{"compound": "zinc-blende CdTe", "space_group": "F-43m", "system": "Au on Cd's site", "method": "r²SCAN+rVV10", "distance between Au and its nearest neighbor Te in the 0 charge state [Å]": 2.71, "off-centre displacement of the Au atom at charge 0 [Å]": 0.05}